V_O with added H near the a-ZrO$_2$/a-Al$_2$O$_3$ interface, 0.1 Å into the amorphous Al2O3 from interface 1; r2SCAN (remark: one site in one model; the passivant doesn't stay bonded at the defect; this method missed its lab check); O-H bond distance, charge state +3: 0.971 Å; harmonic O-H stretch wavenumber, charge state +3: 3641 1/cm; anharmonic O–H stretch-mode frequency at charge state +3: 3442 1/cm; harmonic ω(O-D) at charge state +3: 2651 1/cm; anharmonic fundamental O–²H stretch wavenumber, charge state +3: 2545 1/cm